## AlGaInN<sub>3</sub> in Cm, Cm atomic arrangement with 57% mixed pairs
PBEsol results
energy relative to the Cm order with 71% unlike pairs: 1.177 meV/atom

## ZnHgCdTe<sub>3</sub> in Cm, Cm atomic arrangement with 57% mixed pairs
PBE results
energy relative to the Cm order with 71% unlike pairs: -0.350 meV/atom

## AlGaInAs<sub>3</sub> in Pmm2
PBEsol results
remark: doubtful: it includes the strain energy of another functional's geometry
energy relative to the Cm order with 71% unlike pairs: -0.866 meV/atom